First-principles data

| formula | symmetry | system | method | HSE06 adsorption energy of OH [eV] |
|---|---|---|---|---|
| (110)-oriented tetragonal FeLaSrO$_{4}$ surface | P4/nmm | slab: large | the study of adsorption in HSE06 (starting from r2SCAN's structures) | 0.20 |